Calculated properties

Calculations on N on Al's site in wurtzite AlN (P63mc) (charge +3, spin 1/2, about Cs symmetry, nucleus: Al with 4 N at 1.87 to 1.91 Å, 1.91 Å from the atom with the most spin) with DD-PBE0 on HSE06 geometries (remark: the isotropic part lacks core polarization) yield a ²⁷Al isotropic hyperfine coupling constant of -24.8 MHz and a ²⁷Al anisotropic hyperfine constant b (A∥ = a + 2b) of 1.48 MHz.
Calculations on F on O's site next to interstitial H in α-Al2O3 (R-3c) (charge -1, spin 1/2, about C1 symmetry, nucleus: Al with 6 O at 1.79 to 2.00 Å, 3.22 Å from the atom with the most spin) with PBEsol on HSE06 geometries (remark: this charge is never the stable one; the isotropic part lacks core polarization) yield a ²⁷Al isotropic hyperfine coupling constant of 64.8 MHz and a ²⁷Al anisotropic hyperfine constant b (A∥ = a + 2b) of 1.83 MHz.